Computed values

Ta2MoPd (P4/mmm) / r2SCAN+SOC / theoretical energy band gap: 0.00 eV
Zr₂TiSe₆ (#162), atomically thin sheet, 1-layer-thick film / rVV10 / theoretical energy band gap: 0.18 eV
HfTiNbSn (#99), (110) face, slab thickness = 12.3 Å / DFT-PBEsol / theoretical energy band gap: 0.00 eV
Fe₅Si₃ (#229) / PBEsol+DMFT / theoretical energy band gap: 0.00 eV; vs lab value: Fe5Si3 (P63/mcm): band gap 0 eV (metallic, no gap)
Y₂PdAs₂ (#186) / rMS-RPBEl / theoretical energy band gap: 0.00 eV
Zr₄RhGe (#97), (100) face, slab thickness = 9.8 Å / DFT-HSE06 / theoretical energy band gap: 0.00 eV
HfB12 (Fm-3m), (001) surface, 11.0 Å film / DFT-HSE06 / theoretical energy band gap: 0.00 eV
ScHfP₂ (#141), (110) face, slab thickness = 7.4 Å / HISS / theoretical energy band gap: 0.00 eV